Calculated properties

## fluorine-terminated bixbyite-type In2O3(111) with a F surface density of 3.4 nm⁻², reaction In* + F* + CH3COOH(g) → In(CH3COO)* + HF(g) at a top In atom (originally bonded to 3 O and 3 F), cell area 1.78 nm²
HSE06-D3(BJ)//r2SCAN+rVV10 results
remark: not checked against measurements; a state may be metastable
ΔE of ligand uptake: -0.26 eV

## clean (111) surface of CuO, reaction CuCl2* + TMEDA(g) → CuCl2(TMEDA)* (TMEDA = tetramethylethylenediamine) at a top Cu atom (originally bonded to 3 O), cell area 1.39 nm²
HSE06-D3(BJ)//r2SCAN+rVV10 results
remark: not checked against measurements; a state may be metastable; another spin state is close in energy; r2SCAN+rVV10 distorts this crystal's cell
ΔE of ligand uptake: -0.63 eV

## 5-fold site on the GaF3(01-12) surface, reaction Ga(OiPr)2* + F* + iPrOH(g) → Ga(OiPr)3* + HF(g) at a top Ga atom (originally bonded to 5 F), cell area 2.01 nm²
rev-vdW-DF2//r2SCAN+rVV10 results
remark: not checked against measurements; a state is an ion pair, not a neutral adsorbed molecule; a state may be metastable
ΔE of ligand uptake: 0.20 eV

## (01-12) InF3, reaction In(acnac)* + F* + Hacnac(g) → In(acnac)2* + HF(g) (acnac = 4-iminopent-2-en-2-olate) at a top In atom (originally bonded to 6 F), cell area 1.17 nm²
RPBE//r2SCAN+rVV10 results
remark: not checked against measurements; a state may be metastable; crowded by its periodic images
ΔE of ligand uptake: 1.04 eV

## 3/4-ML Cl-covered GaN(0001) (ML = one Cl per top Ga), reaction Ga(OH)* + Cl* + H2O(g) → Ga(OH)2* + HCl(g) at a top Ga atom (originally bonded to 3 N and 2 Cl), cell area 1.05 nm²
r2SCAN+rVV10 results
remark: not checked against measurements; the polar slab has an unscreened field
ΔE of ligand uptake: 0.24 eV

## CuCl(110), reaction Cu* + Cl* + Hacnac(g) → Cu(acnac)* + HCl(g) (acnac = 4-iminopent-2-en-2-olate) at a top Cu atom (originally bonded to 3 Cl), 1.60 nm² cell
rev-vdW-DF2//r2SCAN+rVV10 results
remark: not checked against measurements; the whole slab distorted, so it may not be the real surface
ΔE of ligand uptake: 0.43 eV

## bare m-HfO2(-111) surface, reaction Hf(Me2amd)2* + H(Me2amd)(g) → Hf(Me2amd)3* + H* (on O) (Me2amd = N,N'-dimethylacetamidinate) at a top Hf atom (originally bonded to 6 O), cell area 1.31 nm²
ωB97M-V//r2SCAN+rVV10 results
remark: not checked against measurements; a state may be metastable; crowded by its periodic images; the last uptake includes an O atom's return to its site
ΔE of ligand uptake: -0.11 eV

## α-AlF3(01-12) at its sixfold site, reaction Al* + F* + Hdmae(g) → Al(dmae)* + HF(g) (dmae = 2-dimethylaminoethoxide) at a top Al atom (originally bonded to 6 F), 1.92 nm² cell
RPBE//r2SCAN+rVV10 results
remark: not checked against measurements
ΔE of ligand uptake: 0.54 eV

## amorphous ZrF4, reaction Zr(hfac)2* + F* + Hhfac(g) → Zr(hfac)3* + HF(g) at a top Zr atom (originally bonded to 6 F), cell area 1.39 nm²
RPBE//r2SCAN+rVV10 results
remark: not checked against measurements; a state may be metastable; crowded by its periodic images; one site of one small amorphous model
ΔE of ligand uptake: 2.95 eV

## (001) SnF4, reaction Sn(CF3COO)3* + F* + CF3COOH(g) → Sn(CF3COO)4* + HF(g) at a top Sn atom (originally bonded to 6 F), cell area 1.65 nm²
r2SCAN+rVV10 results
remark: not checked against measurements; a state may be metastable
ΔE of ligand uptake: 0.13 eV

## MgF2(110), reaction Mg(tfac)* + F* + Htfac(g) → Mg(tfac)2* + HF(g) (tfac = trifluoroacetylacetonate) at a top Mg atom (originally bonded to 5 F), 1.58 nm² cell
ωB97M-V//r2SCAN+rVV10 results
remark: not checked against measurements; a state may be metastable
ΔE of ligand uptake: 0.38 eV

## (0001)-oriented β-Si3N4 with a mixed surface termination of F (6.0 per nm²) and NH (6.0 per nm²), reaction Si* + F* + CF3COOH(g) → Si(CF3COO)* + HF(g) at a top Si atom (originally bonded to 3 N and 1 F), cell area 1.50 nm²
RPBE//r2SCAN+rVV10 results
remark: not checked against measurements
ΔE of ligand uptake: 0.81 eV

## F-terminated α-Al2O3(0001) (10.2 F/nm²), reaction Al(OiPr)* + F* + iPrOH(g) → Al(OiPr)2* + HF(g) at a top Al atom (originally bonded to 3 F and 3 O), on a reconstructed surface, cell area 1.37 nm²
ωB97M-V//r2SCAN+rVV10 results
remark: not checked against measurements; the surface has many rebuilt forms, and lower ones may exist
ΔE of ligand uptake: -0.59 eV

## (111) BaF2, reaction Ba(CO)* + CO(g) → Ba(CO)2* at a top Ba atom (originally bonded to 7 F), cell area 1.48 nm²
rev-vdW-DF2//r2SCAN+rVV10 results
remark: not checked against measurements; a state may be metastable
ΔE of ligand uptake: -0.10 eV

## surface-fluorinated β-Ga2O3(010), 11.6 F nm⁻², reaction Ga(dmae)2* + F* + Hdmae(g) → Ga(dmae)3* + HF(g) (dmae = 2-dimethylaminoethoxide) at a top Ga atom (originally bonded to 3 F and 2 O), cell area 1.37 nm²
RPBE//r2SCAN+rVV10 results
remark: not checked against measurements; a state may be metastable; crowded by its periodic images; the surface is metastable, as it has a lower form
ΔE of ligand uptake: 1.46 eV

## SrF2(111), reaction Sr* + F* + SiI4(g) → SrI* + SiFI3(g) at a top Sr atom (originally bonded to 7 F), 1.29 nm² cell
r2SCAN+rVV10 results
remark: not checked against measurements
ΔE of ligand uptake: -0.83 eV

## amorphous HfOF2, reaction Hf(C2H5)2* + F* + C2H6(g) → Hf(C2H5)3* + HF(g) at a top Hf atom (originally bonded to 6 F), 1.39 nm² cell
ωB97M-V//r2SCAN+rVV10 results
remark: not checked against measurements; one site of one small amorphous model
ΔE of ligand uptake: 2.87 eV

## bare Cr2O3(01-12), reaction Cr(HCOO)2* + HCOOH(g) → Cr(HCOO)3* + H* (on O) at a top Cr atom (originally bonded to 5 O), 1.32 nm² cell
RPBE//r2SCAN+rVV10 results
remark: not checked against measurements; a state may be metastable; the last uptake includes an O atom's return to its site
ΔE of ligand uptake: -0.97 eV

## clean (111) surface of bixbyite Y2O3, reaction YCl3* + pyridine(g) → YCl3(py)* (py = pyridine) at a top Y atom (originally bonded to 5 O), cell area 1.94 nm²
RPBE//r2SCAN+rVV10 results
remark: not checked against measurements; a state may be metastable
ΔE of ligand uptake: -0.12 eV

## (110) ZnF2, reaction Zn* + F* + H2O(g) → Zn(OH)* + HF(g) at a top Zn atom (originally bonded to 5 F), cell area 1.65 nm²
HSE06-D3(BJ)//r2SCAN+rVV10 results
remark: not checked against measurements
ΔE of ligand uptake: 0.02 eV

## HfF4(100) with a single extra HfF4 formula unit, reaction Hf(OCH3)2* + F* + CH3OH(g) → Hf(OCH3)3* + HF(g) at the added Hf atom (originally bonded to 6 F), cell area 1.52 nm²
RPBE//r2SCAN+rVV10 results
remark: not checked against measurements
ΔE of ligand uptake: 0.07 eV

## a-SiO2 with 1.4 free OH/nm², reaction Si(CH3COO)* + CH3COOH(g) → Si(CH3COO)2* + H* (on O) at a top Si atom (originally bonded to 4 O), cell area 1.45 nm²
ωB97M-V//r2SCAN+rVV10 results
remark: not checked against measurements; a state may be metastable; another Si also takes a fifth neighbour, which the equation doesn't show; one patch of a glass that a learned potential made; the site is in a strained three-membered ring; the surface is metastable, as it has a lower form
ΔE of ligand uptake: -0.72 eV

## (110) CuI, reaction Cu(py)* + pyridine(g) → Cu(py)2* (py = pyridine) at a top Cu atom (originally bonded to 3 I), cell area 1.52 nm²
RPBE//r2SCAN+rVV10 results
remark: not checked against measurements; a state may be metastable; crowded by its periodic images; includes a rearrangement of the surface
ΔE of ligand uptake: 0.12 eV

## (100) AgCl, reaction Ag* + TMEDA(g) → Ag(TMEDA)* (TMEDA = tetramethylethylenediamine) at a top Ag atom (originally bonded to 4 Cl), cell area 1.81 nm²
r2SCAN+rVV10 results
remark: not checked against measurements; the whole slab distorted, so it may not be the real surface
ΔE of ligand uptake: -1.38 eV